{"compound": "adsorbed CCHCHCC on Ir(211) with preadsorbed O at 3.7 atoms/nm²", "system": "in-plane cell area 1.09 nm²", "method": "rev-vdW-DF2", "d_min(C–Ir), adsorbate C to surface Ir [angstrom]": 2.02, "longest C-C bond length in the adsorbate [angstrom]": 1.43, "intra-adsorbate C–H bond length [angstrom]": 1.09}